According to r2SCAN meta-GGA, ScNiIrSi3 [I4/mmm, no. 139] has an EFG V_zz (Sc) of -0.63 ×10²¹ V/m², a scandium electric field gradient (EFG) asymmetry parameter of 0.00, an absolute value of eQV_zz/h at the scandium nucleus of 3.34 MHz, a Sc NQR frequency ν_NQR (highest line) of 0.717 MHz, an EFG V_zz (Ni) of -3.60 ×10²¹ V/m² and a nickel electric field gradient (EFG) asymmetry parameter of 0.00.
At the r2SCAN meta-GGA level, Ba2AlGe2 [Ibam] shows an EFG V_zz (Ba) of -4.72 ×10²¹ V/m², a barium electric field gradient (EFG) asymmetry parameter of 0.76, an absolute value of eQV_zz/h at the barium nucleus of 26.9 MHz, a Ba NQR frequency ν_NQR (highest line) of 14.7 MHz, an EFG V_zz (Al) of 0.97 ×10²¹ V/m² and an aluminum electric field gradient (EFG) asymmetry parameter of 0.32.
According to r2SCAN+U+rVV10, vivianite-type Ni3(PO4)2·8H2O has an EFG V_zz (P) of 1.13 ×10²¹ V/m² and a phosphorus electric field gradient (EFG) asymmetry parameter of 0.76.
At the r2SCAN meta-GGA level, BaNiRhGe2 [I-4m2, no. 119] shows an EFG V_zz (Ba) of -10.3 ×10²¹ V/m², a barium electric field gradient (EFG) asymmetry parameter of 0.00, an absolute value of eQV_zz/h at the barium nucleus of 58.6 MHz, a Ba NQR frequency ν_NQR (highest line) of 29.3 MHz, an EFG V_zz (Ni) of -0.13 ×10²¹ V/m² and a nickel electric field gradient (EFG) asymmetry parameter of 0.00.
According to r2SCAN meta-GGA, CaMg2Au4In [R-3m, no. 166] has an EFG V_zz (Ca) of -0.60 ×10²¹ V/m², a calcium electric field gradient (EFG) asymmetry parameter of 0.00, an absolute value of eQV_zz/h at the calcium nucleus of 0.592 MHz, a Ca NQR frequency ν_NQR (highest line) of 0.127 MHz, an EFG V_zz (Mg) of 1.66 ×10²¹ V/m² and a magnesium electric field gradient (EFG) asymmetry parameter of 0.00.
According to r2SCAN meta-GGA, TaNi2B2 [Cmc21, no. 36] has an EFG V_zz (Ta) of -6.11 ×10²¹ V/m², a tantalum electric field gradient (EFG) asymmetry parameter of 0.71, an absolute value of eQV_zz/h at the tantalum nucleus of 468 MHz and a Ta NQR frequency ν_NQR (highest line) of 95.0 MHz.
At the r2SCAN meta-GGA level, CaYIr2Al [Imm2] shows an EFG V_zz (Al) of 4.99 ×10²¹ V/m², an aluminum electric field gradient (EFG) asymmetry parameter of 0.46, an absolute value of eQV_zz/h at the aluminum nucleus of 17.7 MHz and an Al NQR frequency ν_NQR (highest line) of 5.10 MHz.
At the r2SCAN meta-GGA level, Sc4Ge2O [I4/mmm, no. 139] shows an EFG V_zz (Ge) of -3.31 ×10²¹ V/m², a germanium electric field gradient (EFG) asymmetry parameter of 0.00, an absolute value of eQV_zz/h at the germanium nucleus of 15.7 MHz, a Ge NQR frequency ν_NQR (highest line) of 2.61 MHz, an EFG V_zz (O) of 4.02 ×10²¹ V/m² and an oxygen electric field gradient (EFG) asymmetry parameter of 0.00.
At the r2SCAN meta-GGA level, Y6Mg2ON [Fm-3m, no. 225] shows an EFG V_zz (Y) of -6.83 ×10²¹ V/m², an yttrium electric field gradient (EFG) asymmetry parameter of 0.00, an EFG V_zz (Mg) of 0.00 ×10²¹ V/m², an EFG V_zz (O) of 0.00 ×10²¹ V/m² and an EFG V_zz (N) of 0.00 ×10²¹ V/m².
At the r2SCAN+rVV10 level, Ag3CuCl4 [I-42m, no. 121] shows an EFG V_zz (Cu) of 7.38 ×10²¹ V/m², a copper electric field gradient (EFG) asymmetry parameter of 0.00, an absolute value of eQV_zz/h at the copper nucleus of 39.2 MHz, a Cu NQR frequency ν_NQR (highest line) of 19.6 MHz, an EFG V_zz (Cl) of -7.30 ×10²¹ V/m² and a chlorine electric field gradient (EFG) asymmetry parameter of 0.36.
At the r2SCAN+rVV10 level, Ba2MgP2 [Ibam] shows an EFG V_zz (Ba) of -7.55 ×10²¹ V/m², a barium electric field gradient (EFG) asymmetry parameter of 0.14, an absolute value of eQV_zz/h at the barium nucleus of 43.1 MHz, a Ba NQR frequency ν_NQR (highest line) of 21.6 MHz, an EFG V_zz (Mg) of -0.44 ×10²¹ V/m² and a magnesium electric field gradient (EFG) asymmetry parameter of 0.99.
At the r2SCAN meta-GGA level, Zr2Rh2Ag [P4/mbm, no. 127] shows an EFG V_zz (Zr) of 5.05 ×10²¹ V/m², a zirconium electric field gradient (EFG) asymmetry parameter of 0.60, an absolute value of eQV_zz/h at the zirconium nucleus of 21.5 MHz, a Zr NQR frequency ν_NQR (highest line) of 6.07 MHz, an EFG V_zz (Rh) of 6.03 ×10²¹ V/m² and a rhodium electric field gradient (EFG) asymmetry parameter of 0.79.
At the r2SCAN+rVV10 level, Na2CeThTe4 [P2/m] shows an EFG V_zz (Th) of -2.27 ×10²¹ V/m², a thorium electric field gradient (EFG) asymmetry parameter of 0.35, an absolute value of eQV_zz/h at the thorium nucleus of 171 MHz and a Th NQR frequency ν_NQR (highest line) of 50.0 MHz.
At the r2SCAN meta-GGA level, Cs2TlZrOF5 [I4mm] shows an EFG V_zz (Zr) of -11.8 ×10²¹ V/m², a zirconium electric field gradient (EFG) asymmetry parameter of 0.00, an absolute value of eQV_zz/h at the zirconium nucleus of 50.1 MHz, a Zr NQR frequency ν_NQR (highest line) of 15.0 MHz, an EFG V_zz (O) of -2.59 ×10²¹ V/m² and an oxygen electric field gradient (EFG) asymmetry parameter of 0.00.
At the r2SCAN meta-GGA level, FeCo3Ga2 [P4/mmm] shows an EFG V_zz (Fe) of 1.61 ×10²¹ V/m², an iron electric field gradient (EFG) asymmetry parameter of 0.00, an EFG V_zz (Ga) of -0.64 ×10²¹ V/m², a gallium electric field gradient (EFG) asymmetry parameter of 0.00, an absolute value of eQV_zz/h at the gallium nucleus of 2.66 MHz and a Ga NQR frequency ν_NQR (highest line) of 1.33 MHz.
At the r2SCAN+rVV10 level, C16H14F3NO3 [P-1] shows an EFG V_zz (N) of -13.5 ×10²¹ V/m², a nitrogen electric field gradient (EFG) asymmetry parameter of 0.66, an absolute value of eQV_zz/h at the nitrogen nucleus of 6.67 MHz and a N NQR frequency ν_NQR (highest line) of 6.11 MHz.
At the r2SCAN+rVV10 level, FeSc7Br12 [R-3, no. 148] shows an EFG V_zz (Fe) of 7.93 ×10²¹ V/m² and an iron electric field gradient (EFG) asymmetry parameter of 0.01.
At the r2SCAN meta-GGA level, K3Be2PaO6 [P-3m1, no. 164] shows an EFG V_zz (O) of -1.88 ×10²¹ V/m², an oxygen electric field gradient (EFG) asymmetry parameter of 0.53, an absolute value of eQV_zz/h at the oxygen nucleus of 1.17 MHz and an O NQR frequency ν_NQR (highest line) of 0.333 MHz.
According to r2SCAN+rVV10, CsLiUP2S8 [R-3c, no. 167] has an EFG V_zz (Li) of -0.081 ×10²¹ V/m², a lithium electric field gradient (EFG) asymmetry parameter of 0.12, an absolute value of eQV_zz/h at the lithium nucleus of 0.078 MHz, a Li NQR frequency ν_NQR (highest line) of 0.039 MHz, an EFG V_zz (P) of 1.22 ×10²¹ V/m² and a phosphorus electric field gradient (EFG) asymmetry parameter of 0.28.
According to r2SCAN meta-GGA, Mg2Au3Sn [P4/mmm] has an EFG V_zz (Mg) of 0.42 ×10²¹ V/m², a magnesium electric field gradient (EFG) asymmetry parameter of 0.00, an absolute value of eQV_zz/h at the magnesium nucleus of 2.04 MHz, a Mg NQR frequency ν_NQR (highest line) of 0.612 MHz, an EFG V_zz (Sn) of -9.78 ×10²¹ V/m² and a tin electric field gradient (EFG) asymmetry parameter of 0.00.
According to r2SCAN+rVV10, LiGdTe2 [R-3m, no. 166] has an EFG V_zz (Li) of 0.008 ×10²¹ V/m², a lithium electric field gradient (EFG) asymmetry parameter of 0.01, an absolute value of eQV_zz/h at the lithium nucleus of 0.0074 MHz, a Li NQR frequency ν_NQR (highest line) of 0.0037 MHz, an EFG V_zz (Gd) of -0.38 ×10²¹ V/m² and a gadolinium electric field gradient (EFG) asymmetry parameter of 0.17.
According to r2SCAN+rVV10, BaSrAu [P3m1] has an EFG V_zz (Ba) of -1.31 ×10²¹ V/m², a barium electric field gradient (EFG) asymmetry parameter of 0.00, an absolute value of eQV_zz/h at the barium nucleus of 7.48 MHz, a Ba NQR frequency ν_NQR (highest line) of 3.74 MHz, an EFG V_zz (Sr) of 0.89 ×10²¹ V/m² and a strontium electric field gradient (EFG) asymmetry parameter of 0.00.
At the r2SCAN+rVV10 level, RaSrSiS4 [P21/m, no. 11] shows an EFG V_zz (Ra) of 12.9 ×10²¹ V/m², a radium electric field gradient (EFG) asymmetry parameter of 0.27, an EFG V_zz (Sr) of -4.12 ×10²¹ V/m², a strontium electric field gradient (EFG) asymmetry parameter of 0.66, an absolute value of eQV_zz/h at the strontium nucleus of 30.4 MHz and a Sr NQR frequency ν_NQR (highest line) of 4.88 MHz.
At the r2SCAN meta-GGA level, Li7Pb2 [P-3m1, no. 164] shows an EFG V_zz (Pb) of -5.56 ×10²¹ V/m² and a lead electric field gradient (EFG) asymmetry parameter of 0.00.
According to r2SCAN meta-GGA, BeB2C2 [Pmmn, no. 59] has an EFG V_zz (Be) of -0.125 ×10²¹ V/m², a beryllium electric field gradient (EFG) asymmetry parameter of 0.07, an absolute value of eQV_zz/h at the beryllium nucleus of 0.160 MHz and a Be NQR frequency ν_NQR (highest line) of 0.080 MHz.
According to r2SCAN meta-GGA, CaRhP [I41md, no. 109] has an EFG V_zz (Ca) of -0.75 ×10²¹ V/m², a calcium electric field gradient (EFG) asymmetry parameter of 0.91, an absolute value of eQV_zz/h at the calcium nucleus of 0.740 MHz, a Ca NQR frequency ν_NQR (highest line) of 0.145 MHz, an EFG V_zz (Rh) of -6.87 ×10²¹ V/m² and a rhodium electric field gradient (EFG) asymmetry parameter of 0.16.
According to r2SCAN meta-GGA, Cr2GeC [R-3m, no. 166] has an EFG V_zz (Cr) of 0.23 ×10²¹ V/m², a chromium electric field gradient (EFG) asymmetry parameter of 0.00, an absolute value of eQV_zz/h at the chromium nucleus of 0.848 MHz, a Cr NQR frequency ν_NQR (highest line) of 0.424 MHz, an EFG V_zz (Ge) of -18.9 ×10²¹ V/m² and a germanium electric field gradient (EFG) asymmetry parameter of 0.00.
According to r2SCAN+rVV10, Fr4USe5 [I4, no. 79] has an EFG V_zz (Fr) of -12.4 ×10²¹ V/m², a francium electric field gradient (EFG) asymmetry parameter of 0.81, an EFG V_zz (U) of 55.7 ×10²¹ V/m² and a uranium electric field gradient (EFG) asymmetry parameter of 0.00.
At the r2SCAN+rVV10 level, C34H20F4O2 [P-1] shows an EFG V_zz (O) of 16.3 ×10²¹ V/m², an oxygen electric field gradient (EFG) asymmetry parameter of 0.41, an absolute value of eQV_zz/h at the oxygen nucleus of 10.1 MHz and an O NQR frequency ν_NQR (highest line) of 2.94 MHz.
According to r2SCAN+rVV10, Ag2BiGeSe4 [Pmn21] has an EFG V_zz (Ge) of 2.26 ×10²¹ V/m², a germanium electric field gradient (EFG) asymmetry parameter of 0.07, an absolute value of eQV_zz/h at the germanium nucleus of 10.7 MHz and a Ge NQR frequency ν_NQR (highest line) of 1.78 MHz.
At the r2SCAN meta-GGA level, FeZn3 [Pm-3m, no. 221] shows an EFG V_zz (Fe) of 0.00 ×10²¹ V/m², an EFG V_zz (Zn) of 4.04 ×10²¹ V/m², a zinc electric field gradient (EFG) asymmetry parameter of 0.00, an absolute value of eQV_zz/h at the zinc nucleus of 11.9 MHz and a Zn NQR frequency ν_NQR (highest line) of 3.58 MHz.
According to r2SCAN meta-GGA, Eu2RhAl4Ge2 [I4/mmm, no. 139] has an EFG V_zz (Eu) of 3.87 ×10²¹ V/m², a europium electric field gradient (EFG) asymmetry parameter of 0.00, an absolute value of eQV_zz/h at the europium nucleus of 84.5 MHz, a Eu NQR frequency ν_NQR (highest line) of 25.4 MHz, an EFG V_zz (Rh) of -2.02 ×10²¹ V/m² and a rhodium electric field gradient (EFG) asymmetry parameter of 0.00.